DFT results

1. monoclinic HfO₂, Si_Hf-Nᵢ associate, charge 0, spin 1/2, about C1 symmetry, nucleus: O with 1 Si at 1.85 Å and 3 Hf at 2.21 to 2.49 Å, 2.68 Å from the atom with the most spin: DD-PBE0 on HSE06 geometries (remark: this charge is never the stable one) isotropic ¹⁷O HFCC -4.97 MHz, axial component of the ¹⁷O hyperfine tensor, (A∥ − A_iso)/2 -2.37 MHz, ¹⁷O C_Q -3.05 MHz, Voronoi spin population of the atom 0.013 electrons
2. Os-rich APB on (2 1 0) with R = 1/2[1 -1 1] in CsCl-type OsAl: r2SCAN + Landauer transport (remark: this method missed its lab check on pure metals' clean boundaries) area-normalized resistance 1.86 fΩ m², 1 − T̄ (T̄ = mean electron transmission probability) 71.2 %, area-normalised Landauer conductance, G/A 0.3833 ×10¹⁵ S/m²
3. diamond cubic Si, Arᵢ center: DD-RSH-CAM (remark: a lower state may be missing; this method missed its lab check) stable dopant charge state q (the only one) 0.00 e
4. non-crystalline Al₂O₃ layer over a non-crystalline In₃GaZn₂O₈ underlayer, model's 2 O atoms bonded to two Al and one Ga in the amorphous Al2O3 in a stack: PBEsol on HSE06 geometries (remark: atoms' shifts narrowly missed their lab check; one small model of the interface; includes this model's interface dipole) mean initial-state ΔBE(O 1s) relative to the a-In₃GaZn₂O₈ interior average -0.26 eV, lowest initial-state shift ΔE_B of the O 1s level relative to its mean in the interior of the amorphous In₃GaZn₂O₈ -0.63 eV, highest initial-state O 1s binding energy shift with respect to the average inside the a-In₃GaZn₂O₈ 0.12 eV
5. loss of one H atom from adsorbed CH₃C(CH₂)(CH₃)NH₂ to the Ru(0001) surface, leaving CH₃C(CH)(CH₃)NH₂* and H*: rev-vdW-DF2 (remark: this method missed its lab check) activation barrier relative to the adsorbed reactant 0.34 eV
6. free-standing (011) slab of polar orthorhombic (Pca21) ZrO₂ with 8 cation layers, polar axis along c, 3 NH₃ adsorbed on each surface per 38 Å² cell: r2SCAN+rVV10 (remark: not checked against measurements; it may have no barrier to the lower form; only metastable) cation-plane spacing d(7–8), numbered inwards from the face at the positive end of the polarisation 1.692 Å
7. IrSi [Pnma], interstitial H (Hᵢ) diffusion: r2SCAN+rVV10 on rescaled r2SCAN geometries (remark: not checked against measurements) E_m (3D diffusion, without ZPE) 0.48 eV, activation energy for three-dimensional migration including r2SCAN zero-point energy 0.50 eV
8. scandium-doped AlN, hexagonal BN-like polymorph with planarity enforced, 41.7% cation-site doping, on a wurtzite-phase (0001) template at +2% epitaxial strain, single quasirandom Al₂₈Sc₂₀N₄₈ supercell: DFT-r2SCAN (remark: the same calculation in HSE06 missed its lab check) theoretical E_gap (counting any defect levels) 1.59 eV
9. gaseous SiF3(OEt)⁻, doublet, anion of: ethoxytrifluorosilane: ωB97X-D3(BJ) (remark: the ion is at best metastable) shortest centre–ligand Si–F bond distance 1.639 Å, center-to-ligand d_max(Si–F) 1.690 Å, Si–O distance 1.741 Å, minimum bond angle θ(F–Si–F) 94 degrees, largest fluorine–silicon–fluorine bond angle 105 degrees, minimum F-Si-O angle 92 degrees
10. gaseous SiF2(NH3)⁻, doublet, in loosely held pieces, anion of: amminedifluorosilicon: ωB97X-D3(BJ) (remark: the ion is at best metastable) net Hirshfeld charge on the Si atom -0.33 e, q_Hirshfeld per F atom -0.30 e, Hirshfeld spin population ρ_spin(Si) 0.87, Hirshfeld spin population on each F atom 0.06
11. cubic GaAs, Be_Ga-Hᵢ associate, charge 0, C3v symmetry, local vibrational mode: the 2nd highest of 4, 2-fold degenerate: PBEsol at r2SCAN's lattice ω_harm (64-site cell, 1 k-point) 564 cm-1
12. InGaZnO₄ with an amorphous structure, In atom (bonded to 5 O at 2.07 to 2.25 Å), pristine structure from quench run 8: LAK on r2SCAN geometries (remark: such values missed their lab check, which had only other elements; a learned potential made the glass) C_Q(¹¹⁵In) -211 MHz